- C16H12CdN10O6 (P-1): r2SCAN+rVV10 stiffness coefficient c11 58.0 GPa, stiffness coefficient c12 15.3 GPa, stiffness coefficient c13 12.2 GPa, stiffness coefficient c22 29.9 GPa, stiffness coefficient c23 6.3 GPa, stiffness coefficient c33 20.0 GPa
- IrSrNaH6 (F-43m), 193Ir Mössbauer spectrum: r2SCAN Ir Mössbauer shift δ (w.r.t. Ir metal) 0.42 mm/s, electric quadrupole splitting at the iridium nucleus 0.00 mm/s
- Co3ZnF8 (C222): r2SCAN+U Zn–F nearest-neighbor distance 2.02 angstrom, Co–F nearest-neighbor distance 2.04 angstrom
- SnAu2Mg4 (R-3m): r2SCAN interband ε2 at 3 eV 6.9, interband ε2 at 5 eV 3.5
- Ca2Ni4ZnSb3 (P-4m2): r2SCAN resistivity × MFP, worst axis 23.6 ×10⁻¹⁶ Ω m²
- Nb3TaTi (C2/m): r2SCAN Fermi-level density of states 1.42 per eV per atom
- CuAuZnAl (F-43m): r2SCAN interband ε2 at 0.5 eV 23, interband ε2 at 0.75 eV 12, interband ε2 at 1 eV 4.6, interband ε2 at 1.25 eV 2.2, interband ε2 at 1.5 eV 13, interband ε2 at 2 eV 26
- Pt12MnHf3 (P4/mmm): r2SCAN magnetic moment 0.3 μ_B/atom
- Zn3IrCa2 (P63/mmc): r2SCAN magnitude of CQ(Zn) 13.9 MHz, highest-frequency Zn NQR line 3.71 MHz
- Mn2O3 (C2/c): r2SCAN+U E_f -2.0 eV atom⁻¹ [expt.: Mn2O3 (phase not stated): formation enthalpy = -971 kJ/mol (298 K)]
- Al3GaNi2 (P-4m2): r2SCAN stiffness coefficient c11 194 GPa, stiffness coefficient c12 86.9 GPa, stiffness coefficient c13 88.0 GPa, stiffness coefficient c33 194 GPa, stiffness coefficient c44 56.1 GPa, stiffness coefficient c66 53.7 GPa
- AlZnPt2Ca (I-4m2): r2SCAN volume 19 Å³ per atom
- Pt2BaSb2 (P21/m): r2SCAN ε1 at 633 nm -2.7, imaginary dielectric function ε2(633 nm) 11
- AuIr3La6 (P21/m): r2SCAN occupation n_5d per Au atom 9.6, barycentre of the filled part of the Au 5d band referenced to the Fermi energy -4.88 eV
- FrCr3Se3 (P63/m): r2SCAN magnetic moment 0.0 μ_B/atom
- Ga2SrSi2O8 (P21/c): r2SCAN occupation n_2p per O atom 5.1, oxygen 2p band centre (filled states only, valence band top at zero) -2.18 eV